Computed values

Compound & System & Theory & Remark & Result \\
\hline
α-cristobalite SiO2(101) at a hydroxyl coverage of 4.9 nm⁻² (one OH per silanol Si) & reaction O-SiH3* + glycol → O-SiH2(OCH2CH2OH)* + H2 (co-reactant's ligand exchange; following O-H* + SiH3(NiPr2) → O-SiH3* + HNiPr2; the grafted Si is bonded to one O of the surface), 1.63 nm² surface cell & transition-state theory on HSE06-D3(BJ)//r²SCAN+rVV10 & r2SCAN+rVV10 missed its lab check on barriers; a higher saddle may lie on the way & decadic logarithm of the unimolecular rate constant (s⁻¹) for reaction of the adsorbed complex at 300 °C 0.2; decadic logarithm of the unimolecular rate constant (s⁻¹) for reaction of the adsorbed complex at 400 °C 2.0 \\
(OH + H)/Si(100)-(2×1) at one pair per dimer with all OH along the same edge of the row & reaction O-H* + O-Sn(NMe2)3* → (O)2Sn(NMe2)2* + HNMe2 (later ligand exchange; following O-H* + Sn(NMe2)4 → O-Sn(NMe2)3* + HNMe2; the grafted Sn is bonded to one O of the surface), 1.18 nm² surface cell & transition-state theory on HSE06-D3(BJ)//r²SCAN+rVV10 with a ωB97M-V cluster correction & r2SCAN+rVV10 missed its lab check on barriers; may be largely strain & log₁₀[k(100 °C)/s⁻¹] for the barrier-crossing step 7.8; log₁₀[k(200 °C)/s⁻¹] for the barrier-crossing step 8.8; log₁₀[k(300 °C)/s⁻¹] for the barrier-crossing step 9.4; log₁₀[k(400 °C)/s⁻¹] for the barrier-crossing step 9.8 \\
Cl/NH-terminated β-Si3N4(0001) (6.0 Cl/nm², 6.0 NH/nm²) & etch step (*N)2(*NH)SiCl + HF(g) + HF(g) → (*N)2SiClF + *NH2 + HF(g) (HF breaking the Si-N back bond (to *NH), with a second HF as the proton's relay), 1.50 nm² supercell & transition-state theory on HSE06-D3(BJ)//r²SCAN+rVV10 with a ωB97M-V cluster correction & r2SCAN+rVV10 missed its lab check on barriers; a higher saddle may lie on the way; the path runs on past a lower adduct; the products lie above the transition state; this method's largest rise lies between other states & decadic logarithm of the barrier-crossing rate constant in s⁻¹ from the adsorbed state at 25 °C -17.5; decadic logarithm of the barrier-crossing rate constant in s⁻¹ from the adsorbed state at 250 °C -5.0; decadic logarithm of the barrier-crossing rate constant in s⁻¹ from the adsorbed state at 600 °C 1.7 \\
otherwise hydrogen-covered germanium (110) surface & reaction CH3* + H* → CH4(g) (recombinative desorption) at two top atoms that face each other across a trough (Ge-CH3 and Ge-H), surface cell area 1.36 nm² & transition-state theory on RPBE//r²SCAN+rVV10 & r2SCAN+rVV10 missed its lab check on barriers; a state with two lone dangling bonds may have a lower, spin-polarized form & log10 of the rate constant in s⁻¹ from the start of the path at 300 °C -4.3; log10 of the rate constant in s⁻¹ from the start of the path at 400 °C -1.7; log10 of the rate constant in s⁻¹ from the start of the path at 500 °C 0.2 \\
otherwise clean GaAs(110), strained by +3.0% in its plane & reaction CH3* + H* → CH4(g) (recombinative desorption) at two bonded surface atoms (Ga-CH3 and As-H), 1.44 nm² cell & transition-state theory on HSE06-D3(BJ)//r²SCAN+rVV10 & r2SCAN+rVV10 missed its lab check on barriers; a higher saddle may lie on the way & lg(k/s⁻¹) at 400 °C 0.9; lg(k/s⁻¹) at 550 °C 3.1; lg(k/s⁻¹) at 700 °C 4.6 \\
Si(001)-(2×1) with no spectator adsorbates around the reaction site & reaction F* + H* → HF(g) (recombinative desorption) at facing atoms of two dimer rows (Si-F and Ge-H), surface cell area 2.36 nm² & transition-state theory on RPBE//r²SCAN+rVV10 & r2SCAN+rVV10 missed its lab check on barriers; a bare dimer is flat rather than buckled in some state; a spin crossing wasn't calculated; a state with two lone dangling bonds may have a lower, spin-polarized form & lg(k/s⁻¹) at 400 °C -6.4; lg(k/s⁻¹) at 600 °C -1.8; lg(k/s⁻¹) at 800 °C 1.0; lg(k/s⁻¹) at 1000 °C 3.0 \\